Compound & Case & Theory & Remark & Result \\
\hline
SiCl$_{2}$F$_{2}$* dissociation to SiClF$_{2}$* + Cl* on Si-terminated RhSi(011), a MnP-type structure indexed with b < a < c & - & harmonic transition-state theory on rev-vdW-DF2 & this method missed its lab check on barriers & log10 of the forward rate constant in s⁻¹ at 200 °C 4.7; log10 of the forward rate constant in s⁻¹ at 300 °C 6.1; log10 of the forward rate constant in s⁻¹ at 400 °C 7.0; log10 of the reverse rate constant in s⁻¹ at 300 °C, per site at unit coverages -5.4; log10 of the reactive sticking probability at 300 °C -7.1 \\
the reaction Ru(CH2CHCHCH2)(PhEt)* → Ru(CH2CHCHCH2)* + PhEt* on Ru(0001) precovered with 7.5 H per nm² & 1.59 nm² cell, PhEt: ethylbenzene & harmonic transition-state theory on optB88-vdW//rev-vdW-DF2 & the same calculation in rev-vdW-DF2 missed its lab check on clean surfaces' barriers; the barrier may be far too high, as the path may not begin at the reactant's lowest pose; may be too fast, as any rise to the separated fragments isn't counted & log10 of the forward rate constant in s⁻¹ at 200 °C 9.0; log10 of the forward rate constant in s⁻¹ at 300 °C 9.6; log10 of the forward rate constant in s⁻¹ at 400 °C 10.1; log10 γ (reaction probability per gas-phase collision with the surface, no blocking by the layer, 300 °C) 0.0 \\
dissociation of adsorbed SiHCl into SiCl* and H* on Si-terminated t-WSi$_{2}$(112) (tetragonal) & - & harmonic transition-state theory on r2SCAN+rVV10//rev-vdW-DF2 & the same calculation in rev-vdW-DF2 missed its lab check on barriers; the barrier may be too low, as DFT didn't follow the whole path & log10 of the forward rate constant in s⁻¹ at 200 °C 6.1; log10 of the forward rate constant in s⁻¹ at 300 °C 7.2; log10 of the forward rate constant in s⁻¹ at 400 °C 8.1; log10 of the reverse rate constant in s⁻¹ at 300 °C, per site at unit coverages 5.5 \\
reaction Ta(N(CH3)2)2(NH2)* → Ta(N(CH3)2)2(NH)* + H* on N-terminated ε-TaN(10-11) & - & harmonic transition-state theory on rev-vdW-DF2 & this method missed its lab check on barriers & log10 of the forward rate constant in s⁻¹ at 200 °C 5.5; log10 of the forward rate constant in s⁻¹ at 300 °C 6.8; log10 of the forward rate constant in s⁻¹ at 400 °C 7.7; log10 of the reverse rate constant in s⁻¹ at 300 °C, per site at unit coverages -8.6 \\
reaction Rh(acac)(CO)2* → Rh(acac)(CO)* + CO* on Rh(211) & acac: acetylacetonate & harmonic transition-state theory on rev-vdW-DF2 & this method missed its lab check on barriers & log10 of the forward rate constant in s⁻¹ at 200 °C 11.9; log10 of the forward rate constant in s⁻¹ at 300 °C 12.1; log10 of the forward rate constant in s⁻¹ at 400 °C 12.2; log10 of the reverse rate constant in s⁻¹ at 300 °C, per site at unit coverages 9.2; log10 of the reactive sticking probability at 300 °C 0.0 \\
the reaction C2H5* → CH3CH* + H* on Si-terminated Mo5Si3(110) & - & harmonic transition-state theory on optB88-vdW//rev-vdW-DF2 & the same calculation in rev-vdW-DF2 missed its lab check on barriers; the barrier may be too low, as DFT didn't follow the whole path & log10 of the forward rate constant in s⁻¹ at 200 °C 5.4; log10 of the forward rate constant in s⁻¹ at 300 °C 6.7; log10 of the forward rate constant in s⁻¹ at 400 °C 7.6; log10 of the reverse rate constant in s⁻¹ at 300 °C, per site at unit coverages 5.7 \\
reaction Ir(EtCp)* → Ir* + (EtCp)* on Al/Ir-terminated IrAl(110) & - & harmonic transition-state theory on r2SCAN+rVV10//rev-vdW-DF2 & the same calculation in rev-vdW-DF2 missed its lab check on barriers; the barrier may be too low, as DFT didn't follow the whole path; a much lower path may exist; DFT didn't follow the whole path & log10 of the forward rate constant in s⁻¹ at 200 °C -11.7; log10 of the forward rate constant in s⁻¹ at 300 °C -7.5; log10 of the forward rate constant in s⁻¹ at 400 °C -4.6; log10 of the reverse rate constant in s⁻¹ at 300 °C, per site at unit coverages 3.2 \\
oxygen transfer from adsorbed MoO$_{2}$I to the Si-terminated (10$\bar{1}$1) surface of hexagonal MoSi$_{2}$ to form adsorbed MoOI & - & harmonic transition-state theory on optB88-vdW//rev-vdW-DF2 & the same calculation in rev-vdW-DF2 missed its lab check on barriers; no saddle, as the path falls straight to the products & log10 of the forward rate constant in s⁻¹ at 200 °C 3.8; log10 of the forward rate constant in s⁻¹ at 300 °C 5.4; log10 of the forward rate constant in s⁻¹ at 400 °C 6.4; log10 of the reverse rate constant in s⁻¹ at 300 °C, per site at unit coverages 4.5 \\
reaction Sc(CH3CH(CH2)CH3)Cl2* → Sc(CH3C(CH2)CH3)Cl2* + H* on Al/Sc-terminated Al3Sc(111) & - & harmonic transition-state theory on RPBE//rev-vdW-DF2 & the barrier may be too low, as DFT didn't follow the whole path & log10 of the forward rate constant in s⁻¹ at 200 °C 7.3; log10 of the forward rate constant in s⁻¹ at 300 °C 8.3; log10 of the forward rate constant in s⁻¹ at 400 °C 9.1; log10 of the reverse rate constant in s⁻¹ at 300 °C, per site at unit coverages 5.9 \\
AlH$_{2}$Cl* → AlH$_{2}$* + Cl* on Ir(111) & - & harmonic transition-state theory on optB88-vdW//rev-vdW-DF2 & the same calculation in rev-vdW-DF2 missed its lab check on barriers; a bond is so stretched that an adsorbate may be little more than its pieces; the barrier may be far too high, as the path may not begin at the reactant's lowest pose & log10 of the forward rate constant in s⁻¹ at 200 °C -1.0; log10 of the forward rate constant in s⁻¹ at 300 °C 1.4; log10 of the forward rate constant in s⁻¹ at 400 °C 3.0; log10 of the reverse rate constant in s⁻¹ at 300 °C, per site at unit coverages 11.0 \\
the reaction EtCpH* → (EtCp)* + H* on Co/Si-terminated CoSi2(110) & EtCpH: 1-ethylcyclopentadiene & harmonic transition-state theory on optB88-vdW//rev-vdW-DF2 & the same calculation in rev-vdW-DF2 missed its lab check on barriers & log10 of the forward rate constant in s⁻¹ at 200 °C 5.3; log10 of the forward rate constant in s⁻¹ at 300 °C 6.7; log10 of the forward rate constant in s⁻¹ at 400 °C 7.7; log10 of the reverse rate constant in s⁻¹ at 300 °C, per site at unit coverages 7.2; log10 of the reactive sticking probability at 300 °C -0.1 \\
dissociation of adsorbed CH$_{2}$NH$_{2}$ into adsorbed CHNH$_{2}$ and H on the Al/Ni-terminated NiAl(110) surface & - & harmonic transition-state theory on r2SCAN+rVV10//rev-vdW-DF2 & the same calculation in rev-vdW-DF2 missed its lab check on barriers & log10 of the forward rate constant in s⁻¹ at 200 °C 6.9; log10 of the forward rate constant in s⁻¹ at 300 °C 7.9; log10 of the forward rate constant in s⁻¹ at 400 °C 8.6; log10 of the reverse rate constant in s⁻¹ at 300 °C, per site at unit coverages 8.6 \\
step in which adsorbed H$_{2}$O and adsorbed Cl react to give adsorbed HCl and adsorbed OH on Co(0001) & - & harmonic transition-state theory on optB88-vdW//rev-vdW-DF2 & the same calculation in rev-vdW-DF2 missed its lab check on barriers & 200 °C forward rate constant per site at unit coverages, log10(k/s⁻¹) 1.9; 300 °C forward rate constant per site at unit coverages, log10(k/s⁻¹) 3.9; 400 °C forward rate constant per site at unit coverages, log10(k/s⁻¹) 5.3; log10 of the reverse rate constant in s⁻¹ at 300 °C, per site at unit coverages 12.2 \\
reaction CH$_{3}$OH(a) → CH$_{3}$O(a) + H(a) on IrSi(011), Si termination, b < a < c axis convention & - & harmonic transition-state theory on RPBE//rev-vdW-DF2 & - & log10 of the forward rate constant in s⁻¹ at 200 °C 11.2; log10 of the forward rate constant in s⁻¹ at 300 °C 11.4; log10 of the forward rate constant in s⁻¹ at 400 °C 11.6; log10 of the reverse rate constant in s⁻¹ at 300 °C, per site at unit coverages 3.4; log10 of the reactive sticking probability at 300 °C -2.1 \\
reaction Al(EtCp)I2* → AlI2* + (EtCp)* on Al/Co-terminated CoAl(110) & - & harmonic transition-state theory on optB88-vdW//rev-vdW-DF2 & the same calculation in rev-vdW-DF2 missed its lab check on barriers; a bond is so stretched that an adsorbate may be little more than its pieces; the program warned about an electronic state; the barrier may be far too high, as the path may not begin at the reactant's lowest pose & log10 of the forward rate constant in s⁻¹ at 200 °C -0.9; log10 of the forward rate constant in s⁻¹ at 300 °C 1.7; log10 of the forward rate constant in s⁻¹ at 400 °C 3.5; log10 of the reverse rate constant in s⁻¹ at 300 °C, per site at unit coverages 1.6 \\
CH$_{3}$NC* dissociation to CH$_{3}$* + CN* on β-Mo$_{2}$N(001) (Mo/N termination) & - & harmonic transition-state theory on RPBE//rev-vdW-DF2 & - & log10 of the forward rate constant in s⁻¹ at 200 °C -1.6; log10 of the forward rate constant in s⁻¹ at 300 °C 1.0; log10 of the forward rate constant in s⁻¹ at 400 °C 2.8; log10 of the reverse rate constant in s⁻¹ at 300 °C, per site at unit coverages -1.0 \\
scission of surface-bound CH$_{2}$NC into surface-bound CH$_{2}$ and CN on the Al/Rh termination of RhAl(110) & - & harmonic transition-state theory on optB88-vdW//rev-vdW-DF2 & the same calculation in rev-vdW-DF2 missed its lab check on barriers & log10 of the forward rate constant in s⁻¹ at 200 °C 7.2; log10 of the forward rate constant in s⁻¹ at 300 °C 8.3; log10 of the forward rate constant in s⁻¹ at 400 °C 9.1; log10 of the reverse rate constant in s⁻¹ at 300 °C, per site at unit coverages 6.6 \\
the reaction CH2NCHC* → CHNCHC* + H* on Co/Si-terminated CoSi(100) & - & harmonic transition-state theory on rev-vdW-DF2 & this method missed its lab check on barriers & log10 of the forward rate constant in s⁻¹ at 200 °C 6.7; log10 of the forward rate constant in s⁻¹ at 300 °C 7.9; log10 of the forward rate constant in s⁻¹ at 400 °C 8.8; log10 of the reverse rate constant in s⁻¹ at 300 °C, per site at unit coverages 8.3 \\
the reaction TiCl* → Ti* + Cl* on N/Ti-terminated TiN(100) & - & harmonic transition-state theory on rev-vdW-DF2 & this method missed its lab check on barriers & log10 of the forward rate constant in s⁻¹ at 200 °C 0.5; log10 of the forward rate constant in s⁻¹ at 300 °C 2.6; log10 of the forward rate constant in s⁻¹ at 400 °C 4.1; log10 of the reverse rate constant in s⁻¹ at 300 °C, per site at unit coverages 11.9 \\
reaction Pt(MeCp)(CH2)(CH3)2* → Pt(MeCp)(CH3)2* + CH2* on Si-terminated PtSi(011) (axes b < a < c) & - & harmonic transition-state theory on rev-vdW-DF2 & this method missed its lab check on barriers; the barrier may be far too high, as the path may not begin at the reactant's lowest pose & log10 of the forward rate constant in s⁻¹ at 200 °C 0.1; log10 of the forward rate constant in s⁻¹ at 300 °C 2.5; log10 of the forward rate constant in s⁻¹ at 400 °C 4.2; log10 of the reverse rate constant in s⁻¹ at 300 °C, per site at unit coverages 0.4 \\
surface reaction CH$_{3}$NCH$_{2}$_ads → CH$_{3}$NCH_ads + H_ads on NiSi(010) terminated by both Ni and Si atoms (axis convention b < a < c) & - & harmonic transition-state theory on RPBE//rev-vdW-DF2 & - & log10 of the forward rate constant in s⁻¹ at 200 °C 4.9; log10 of the forward rate constant in s⁻¹ at 300 °C 6.4; log10 of the forward rate constant in s⁻¹ at 400 °C 7.5; log10 of the reverse rate constant in s⁻¹ at 300 °C, per site at unit coverages 6.8; log10 of the reactive sticking probability at 300 °C -0.1 \\
CHNH* → CNH* + H* on Mo(111) & - & harmonic transition-state theory on rev-vdW-DF2 & this method missed its lab check on barriers & log10 of the forward rate constant in s⁻¹ at 200 °C 10.6; log10 of the forward rate constant in s⁻¹ at 300 °C 11.0; log10 of the forward rate constant in s⁻¹ at 400 °C 11.4; log10 of the reverse rate constant in s⁻¹ at 300 °C, per site at unit coverages 6.5 \\
surface decomposition of CH$_{2}$NH$_{2}$* to CH$_{2}$NH* + H* on the Al termination of RuAl(100) & - & harmonic transition-state theory on optB88-vdW//rev-vdW-DF2 & the same calculation in rev-vdW-DF2 missed its lab check on barriers & log10 of the forward rate constant in s⁻¹ at 200 °C 3.5; log10 of the forward rate constant in s⁻¹ at 300 °C 5.1; log10 of the forward rate constant in s⁻¹ at 400 °C 6.3; log10 of the reverse rate constant in s⁻¹ at 300 °C, per site at unit coverages 5.6 \\
the reaction CH3CC* + O* → CH2CC* + OH* on Cu(111) & - & harmonic transition-state theory on rev-vdW-DF2 & this method missed its lab check on barriers & 200 °C forward rate constant per site at unit coverages, log10(k/s⁻¹) 7.7; 300 °C forward rate constant per site at unit coverages, log10(k/s⁻¹) 8.5; 400 °C forward rate constant per site at unit coverages, log10(k/s⁻¹) 9.0; log10 of the reverse rate constant in s⁻¹ at 300 °C, per site at unit coverages 10.2 \\